| crystal | system | functional | remark | energy relative to the polar Pca21 film [meV per formula unit] |
|---|---|---|---|---|
| charge-compensated Sc-doped tetragonal HfO2 (P42/nmc) with Sc on 6.25% of cation sites and vacancies on 1.56% of O sites | polar-phase (111) in-plane lattice, ε∥ = 0%, this phase in its lowest-energy epitaxial orientation, single quasirandom Hf30Sc2O63 supercell | r2SCAN | the same calculation in r2SCAN+rVV10 missed its lab check; the tetragonal cell is distorted, and is tetragonal only on average | 49.2 |
| Hf0.5Zr0.5O2:Al (12.5 cat%) in the monoclinic P21/c phase with compensating V_O on 3.12% of sites | polar-phase (111) in-plane lattice, ε∥ = 0%, this phase in its lowest-energy epitaxial orientation, single quasirandom Hf14Zr14Al4O62 supercell | HSE06 on r2SCAN+rVV10 geometries | not checked against measurements; the polar phase is strongly distorted; a more distorted form of the stress-free polar phase is lower; the monoclinic phase is strongly distorted | -28.9 |
| polar orthorhombic (Pca21) ZrO2 with Ga on 6.25% of the cation sites and compensating vacancies on 1.56% of the O sites | clamped to the polar phase's (001) plane at +3% biaxial strain, in its own lowest orientation, one quasi-random Zr30Ga2O63 cell | r2SCAN+rVV10 | not checked against measurements; the polar phase is strongly distorted | -18.5 |
| monoclinic (P21/c) ZrO2 with La on 6.25% of the cation sites and compensating vacancies on 1.56% of the O sites | clamped to the polar phase's (111) plane at +2% biaxial strain, in its own lowest orientation, one quasi-random Zr30La2O63 cell | PBEsol | not checked against measurements | -8.3 |